First-principles data

r2SCAN predicts that Ac2PuH8 [Immm] has an electric field gradient V<sub>zz</sub> at Ac of -5.65 ×10²¹ V/m² and an actinium electric field gradient (EFG) asymmetry parameter of 0.15.
r2SCAN gives Mg<sub>3</sub>Sc<sub>3</sub>Y [P6<sub>3</sub>/m] a mean atomic volume of 25 Å3/atom.
r²SCAN+rVV10 predicts that ZnY<sub>8</sub>Ge<sub>3</sub>Te<sub>4</sub> [R-3m] has a mean atomic volume of 27 Å3/atom.
r²SCAN+rVV10 shifted to the HSE06 gap predicts that Ba4As2IBr [P2/m] has a computed E<sub>onset</sub> − E<sub>g</sub> of 0.06 eV, a photon energy at which the direct absorption coefficient reaches 10 μm⁻¹ of 2.47 eV, a direct-transition absorption coefficient α(589 nm) of 6.6 per μm and an ideal PCE at 0.5 μm absorber thickness (direct transitions only) of 26.4 %.
r2SCAN predicts that Li4RhGeO6 [C2] has a n(Rh 4d) per atom summed over filled states of 7.0, a centroid of the occupied Rh 4d PDOS (E<sub>VBM</sub> = 0) of -3.29 eV, a n(Ge 4s) per atom summed over filled states of 0.6, a centroid of the occupied Ge 4s PDOS (E<sub>VBM</sub> = 0) of -7.95 eV, a n(Ge 4p) per atom summed over filled states of 0.9 and a centroid of the occupied Ge 4p PDOS (E<sub>VBM</sub> = 0) of -5.48 eV.
r²SCAN+rVV10 shifted to the HSE06 gap gives NpInPb₂Cl₈ [P2/m, No. 10] a photon energy at which the direct absorption coefficient reaches 1 μm⁻¹ of 3.22 eV, a computed E<sub>onset</sub> − E<sub>g</sub> of 0.23 eV, a photon energy at which the direct absorption coefficient reaches 10 μm⁻¹ of 4.21 eV, a direct-transition absorption coefficient α(589 nm) of 0.00 per μm and an ideal PCE at 0.5 μm absorber thickness (direct transitions only) of 2.8 %.
r2SCAN predicts that Sc<sub>3</sub>Y<sub>5</sub>S<sub>8</sub> [R-3m] has an Im ε<sub>inter</sub> at ħω = 0.5 eV of 12, an Im ε<sub>inter</sub> at ħω = 0.75 eV of 4.1, an Im ε<sub>inter</sub> at ħω = 1 eV of 2.5, an Im ε<sub>inter</sub> at ħω = 1.25 eV of 2.1, an Im ε<sub>inter</sub> at ħω = 1.5 eV of 1.8 and an Im ε<sub>inter</sub> at ħω = 2 eV of 1.4.
r²SCAN+rVV10 gives InS [P63/mmc] a modulus of rigidity of 17.2 GPa, an E-modulus of 43.4 GPa, a Poisson ratio (ν) of 0.26, a mass density of 4.64 g/cc, a bulk modulus B of 25.9 GPa and a universal elastic anisotropy index of 1.5. As measured, InS (Pnnm) has a density of 5.18 g/cm³.
r2SCAN gives FeNbAs [Pnma] a stiffness matrix element C<sub>44</sub> of 90.7 GPa, a stiffness matrix element C<sub>55</sub> of 62.4 GPa and a stiffness matrix element C<sub>66</sub> of 131 GPa.
r2SCAN predicts that ZnPd<sub>3</sub>Sb [P2<sub>1</sub>/m] has a ⟨V<sub>Bader</sub>⟩(Pd) of 16.8 Å3, a ⟨V<sub>Bader</sub>⟩(Zn) of 11.6 Å3 and a ⟨V<sub>Bader</sub>⟩(Sb) of 17.9 Å3.
r2SCAN gives In2ZrF6 [P-3m1] an n-type DOS effective mass of 1.2 m₀, an effective conduction band density of states (300 K) of 3.2e+19 cm^-3, an energy offset of the second conduction band from the first of 1.43 eV, a valence-band hole effective mass of 0.35 m₀, a DOS effective mass m*<sub>DOS</sub> (holes) of 0.60 m₀ and a VB effective density of states at 300 K of 1.2e+19 cm^-3.
r2SCAN predicts that PdRhLaSbAs [P4/nmm] has a bare conduction-electron plasma energy E<sub>p</sub> of 4.27 eV, a minimum unscreened plasma energy over polarizations of 3.62 eV, a lowest-energy plasmon of 14.36 eV, a solar absorptance at zero transmittance of 48 %, a daylight transmittance of a 10 nm film of 37 % and a hyperbolic bandwidth of 0.00 eV.